With r²SCAN+rVV10, we obtain for PdTiS2 (Pnma) a net magnetization of 0.00 μB/atom.
Calculations on GaNbMoO7 (Cm) with r²SCAN+rVV10 yield a V/N of 12.9 Å3/atom.
With r2SCAN, we obtain for Ta3Si2 (P4/mbm) a net magnetization of 0.00 μB/atom.
With r²SCAN+U, we obtain for AlRuVO5 (P2/c) a ΔE_f of -2.32 eV/atom.
With r²SCAN+U, we obtain for CaZn3Fe8O16 (C2) an E_FM − E_min (minimum over collinear and non-collinear orders) of 79 meV per magnetic atom.
With r²SCAN+rVV10, we obtain for Cu3SnO4 (P-1) (remark: the magnetic order is undecided) a net magnetization of 0.12 μB/atom.
Calculations on Na4WSe4S (P2_12_12_1) (NM calculation) with r2SCAN yield a ΔE_f of -0.92 eV/atom.
Calculations on SbAs (P2/m) with r²SCAN+rVV10 yield a density of 6.08 g/cc, a cohesive energy of the solid of 2.90 eV/atom and a total DOS at the Fermi energy of 0.119 per eV per atom. In the lab, SbAs (stibarsen, R-3m) shows a density of 6.307 g/cm³ (calculated from X-ray cell).
With r2SCAN, we obtain for W2RuSi3 (P2_1) a ΔE_f of -0.32 eV/atom.
Calculations on dolomite CaMg(CO3)2 (R-3) with diffusion Monte Carlo on cohesion (with LDA's fixed nodes) yield a cohesive energy E_coh from diffusion quantum Monte Carlo of 5.88 eV/atom.
With r2SCAN, we obtain for YPt4In2 (I4/mmm) a V/N of 18.7 Å3/atom.
Calculations on TeSe2 (Ama2) with r²SCAN+rVV10 yield a net magnetization of 0.00 μB/atom.